{"formula": "Na3Bi2SbTe6", "sg": "C2/m", "xc": "r²SCAN", "formation energy per atom [eV per atom]": -0.61}
{"formula": "ZrTi2Pt3Si3", "sg": "P3m1", "case": "-2% biaxial strain in the (0001) plane", "xc": "r²SCAN", "lattice parameter along the a axis [Å]": 4.117, "unit cell dimension c [Å]": 10.51, "mass density [g/cc]": 9.214, "mean distance to the closest neighbouring atom [Å]": 2.530, "shortest Zr–neighbor distance in the first coordination shell [Å]": 2.596, "maximum distance from Zr to its first-shell neighbors [Å]": 2.684}
{"formula": "CdZn3Se3Te", "sg": "Pmm2", "case": "-1.2% uniaxial strain along [010]", "xc": "HSE06", "mean atomic volume [Å³ per atom]": 25.9}
{"formula": "BAl3SbAs3", "sg": "P3m1", "xc": "PBEsol", "bulk modulus B_0 [GPa]": 71}
{"formula": "Ba2ZrPbO6", "sg": "I4/m", "xc": "PBEsol", "formation energy per atom [eV per atom]": -2.59}
{"formula": "TaAlCu4", "sg": "F-43m", "xc": "PBEsol", "mean atomic volume [Å³ per atom]": 12.9}
{"formula": "Sb6O8S", "sg": "R-3", "xc": "AM05", "hole effective mass m_h* harmonically averaged over directions [m_0]": 1.040}
{"formula": "Sr5Mg", "sg": "P4/mmm", "case": "on the lattice of Ca5Mg", "xc": "r²SCAN", "mean distance to the closest neighbouring atom [Å]": 3.667, "average first-shell bond length around the Sr site [Å]": 3.858}
{"formula": "NbNiSn", "sg": "P6_3/mmc", "xc": "PBEsol", "lowest zone-centre optic mode frequency (negative when imaginary) [1/cm]": -92.68}
{"formula": "SrNi2As2", "sg": "I4/mmm", "xc": "vdW-DF3-opt1", "density of states N(E) averaged over approximately E_F ± 0.2 eV [states/eV per atom]": 0.555}
{"formula": "Cu2HgSnS4", "sg": "I-42m", "case": "+0.75% biaxial strain in the (001) plane", "xc": "MACE-MPA-0 (machine-learned potential)", "remark": "without LO-TO splitting", "highest-frequency Γ mode without LO–TO splitting [1/cm]": 313}
{"formula": "SrPtZnSi2", "sg": "F222", "xc": "r²SCAN", "density of states N(E) averaged over approximately E_F ± 0.4 eV [states/eV per atom]": 0.329, "highest Γ-point phonon frequency of the simulation cell [1/cm]": 352.9}
{"formula": "Zr2Nb", "sg": "I4/mmm", "case": "on the lattice of Ta2Nb", "xc": "vdW-DF-cx", "density of states N(E) averaged over approximately E_F ± 0.2 eV [states/eV per atom]": 1.474, "average Fermi velocity [10⁵ m/s]": 4.126}
{"formula": "TaNbSi2As2", "sg": "P4mm", "xc": "PBEsol", "remark": "without LO-TO splitting", "highest-frequency Γ mode without LO–TO splitting [1/cm]": 429}
{"formula": "hexagonal K3Bi", "sg": "P63/mmc", "xc": "PET-OMAD-S (machine-learned potential)", "stiffness matrix element C44 [GPa]": 4.65, "VRH Poisson's ratio": 0.252, "polycrystalline longitudinal sound velocity [km s⁻¹]": 2.474, "transverse wave speed c_T in a polycrystalline solid [km s⁻¹]": 1.424, "elastic Debye temperature θ_D [K]": 133.3}
{"formula": "AgAu5S2F4", "sg": "C2/m", "xc": "r²SCAN", "formation energy per atom [eV per atom]": -0.50}
{"formula": "Sn6SiC", "sg": "P3m1", "case": "+0.75% biaxial strain in the (0001) plane", "xc": "r²SCAN", "lowest zone-centre optic mode frequency (negative when imaginary) [1/cm]": 29.16}
{"formula": "Zr2VN3", "sg": "Immm", "xc": "AM05", "density of states N(E) averaged over approximately E_F ± 0.2 eV [states/eV per atom]": 0.544, "spin polarisation of the electronic states near the Fermi level [%]": 29.70, "max. atomic spin moment m_s [μ_B]": 1.243}
{"formula": "PbZn3SSe3", "sg": "Pmm2", "case": "on the lattice of PbCd3SSe3", "xc": "HSE06", "calculated direct band gap [eV]": 1.982}
{"formula": "SnAgIn", "sg": "P4/nmm", "xc": "PBEsol", "remark": "without LO-TO splitting", "highest-frequency Γ mode without LO–TO splitting [1/cm]": 127}
{"formula": "MoB3", "sg": "C2/m", "xc": "HSE06", "calculated bandgap [eV]": 0.00}
{"formula": "CaInN", "sg": "P4/nmm", "case": "on the lattice of SrInN", "xc": "r²SCAN", "mean distance to the closest neighbouring atom [Å]": 2.178, "mean distance between the calcium site and the 5 closest atoms [Å]": 2.674}
{"formula": "BaCu4As2", "sg": "Cmmm", "case": "at 5 GPa", "xc": "r²SCAN", "lattice parameter along the a axis [Å]": 4.020, "b-axis lattice constant [Å]": 14.90, "unit cell dimension c [Å]": 4.051, "mass density [g/cc]": 7.408, "mean distance to the closest neighbouring atom [Å]": 2.509, "shortest Cu–neighbor distance in the first coordination shell [Å]": 2.367}
{"formula": "KMg2InSe2S2", "sg": "Fmm2", "xc": "PBEsol", "total (electronic + ionic) dielectric constant": 8.2}
{"formula": "PtIr2Cu", "sg": "P4/mmm", "xc": "PBEsol", "product of resistivity and electron mean free path along the c direction [10⁻¹⁶ Ω m²]": 6.715, "VRH Poisson's ratio": 0.318, "polycrystalline longitudinal sound velocity [km s⁻¹]": 4.817, "transverse wave speed c_T in a polycrystalline solid [km s⁻¹]": 2.490, "elastic Debye temperature θ_D [K]": 346.9}
{"formula": "Na3F2Cl", "sg": "P-3m1", "xc": "r²SCAN", "formation energy per atom [eV per atom]": -2.62}
{"formula": "VZnGa2", "sg": "P4/mmm", "xc": "r²SCAN", "calculated bandgap [eV]": 0.00}
{"formula": "MgZnSi2Sb4", "sg": "I-4", "xc": "HSE06", "mass density [g/cc]": 4.553, "mean distance to the closest neighbouring atom [Å]": 2.621, "lattice parameter along the a axis [Å]": 6.214, "unit cell dimension c [Å]": 11.95, "mean Sb–neighbor distance (4 nearest neighbors) [Å]": 2.659}
{"formula": "PbHg4Se2Te3", "sg": "I-4m2", "xc": "HISS", "calculated bandgap [eV]": 0.72}
{"formula": "Nb4AuGaC2", "sg": "P-6m2", "xc": "PBEsol", "room-temperature resistivity [uOhm cm]": 23.7}
{"formula": "Cs3RbAu2Bi2", "sg": "Pm", "xc": "r²SCAN", "calculated bandgap [eV]": 1.06}
{"formula": "Na2CdF6", "sg": "Fm-3m", "xc": "HSE06", "lowest zone-centre optic mode frequency (negative when imaginary) [1/cm]": -224.3}